{"compound": "Sc4CCl5", "space_group": "C2/m", "method": "r²SCAN", "ħω_p [eV]": 2.02, "root mean square (RMS) electron velocity on the Fermi surface [×10⁵ m/s]": 2.74, "figure of merit ρ0λ [×10⁻¹⁶ Ω m²]": 38.0, "lowest Drude plasma frequency [eV]": 0.65, "largest principal plasma frequency [eV]": 3.34, "figure of merit ρλ along the optimal transport axis [×10⁻¹⁶ Ω m²]": 14.9}
{"compound": "BaPd5Ge3", "space_group": "Cmcm", "method": "r²SCAN", "⟨V_Bader⟩(Ba) [Å^3]": 26.2, "⟨V_Bader⟩(Pd) [Å^3]": 18.7, "⟨V_Bader⟩(Ge) [Å^3]": 16.6}
{"compound": "NbScTi", "space_group": "#129", "method": "r²SCAN", "stiffness coefficient c11 [GPa]": 149, "stiffness coefficient c12 [GPa]": 44.8, "stiffness coefficient c13 [GPa]": 70.7, "stiffness coefficient c33 [GPa]": 113, "stiffness coefficient c44 [GPa]": 38.6, "stiffness coefficient c66 [GPa]": 45.0}
{"compound": "In2Na3Pd3", "space_group": "#189", "method": "r²SCAN", "⟨V_Bader⟩(Na) [Å^3]": 10.4, "⟨V_Bader⟩(Pd) [Å^3]": 29.1, "⟨V_Bader⟩(In) [Å^3]": 19.8}